DFT results

| Compound | Symmetry | Case | Theory | Remark | top zone-centre optical mode [cm-1] |
|---|---|---|---|---|---|
| MgIn₂SnAs₄ | I4̄2m, tetragonal | - | DFT (LDA) | without LO-TO splitting | 300 |
| TiAgCu₂ | Fm3̄m, cubic | - | PET-OMAD-S (machine-learned potential) | without LO-TO splitting | 243 |
| InGa₅Sb₆ | R3, rhombohedral | - | DFT-PBEsol | without LO-TO splitting | 217 |
| TaVN₂ | P321, trigonal | - | DFT-PBEsol | without LO-TO splitting | 776 |
| ordered ZnS₀.₂Te₀.₈ | R3m, rhombohedral | +3.38% [112̄0]/[0001] shear strain | DFT-PBEsol | without LO-TO splitting | 303 |
| high-temperature tetragonal NbPO₅ | - | -0.8% isotropic strain within the (100) plane | DFT (r2SCAN) | without LO-TO splitting | 1186 |
| Ni₂AuIn | P4/mmm, tetragonal | - | WC | without LO-TO splitting | 237 |
| LiLaS₂ | R3̄m, rhombohedral | - | SevenNet-l3i5 (machine-learned potential) | without LO-TO splitting | 259 |